Computed values

Compound	Symmetry	System	Method	Remark	Surface energy [J/m²]
In2PAs	#123	(110) surface plane, 13.9 Å film	PBEsol+D3(BJ)	doubtful: it includes the strain energy of another functional's geometry	0.81
Zr5Te4	#87	(001) surface plane, 5.7 Å film	PBEsol	-	1.25
Hg3Zn2Te5	Imm2	(100) surface, 4.5 Å film	r2SCAN	-	0.17
YNbN2	P63/mmc	(11-20) surface, 4.7 Å film	HSE06	doubtful: it includes the strain energy of another functional's geometry	2.44
RuW2Ta3	#123	(110) surface plane, 6.8 Å film	PET-OMAD-S (machine-learned potential)	-	3.03
CsLiCdTe2	I-4m2	(100) surface, 9.2 Å film	HSE06	-	0.29
AlGaZn2La	#44	(010) surface plane, 10.5 Å film	r2SCAN	-	1.29
CuRbO2	#15	(100) surface plane, 9.6 Å film	r2SCAN	-	0.55
Al2CuPtRu2	#123	(110) surface plane, 6.4 Å film	HSE06	doubtful: it includes the strain energy of another functional's geometry	2.00
Sc4Rh2CoPd	R-3m	(10-10) surface, 3.9 Å film	HSE06	doubtful: it includes the strain energy of another functional's geometry	1.76
6R-calcium disilicide	#166	(11-20) surface plane, 3.9 Å film	PBEsol	-	0.95
AlIn2As3	#20	(110) surface plane, 11.3 Å film	PBEsol	-	0.83